DFT results

Formula & Space group & Case & Functional & Remark & Result \\
\hline
Ca2H3Br & P-3m1 & (11-20) surface, 11.6 Å film & DFT-LDA & - & EA 1.74 eV \\
MnIr3Al2 & P4/mmm & neutral Mn vacancy, 24-atom cell, from the pure elements & TM & doubtful: it includes the strain energy of another functional's geometry & formation energy 2.56 eV \\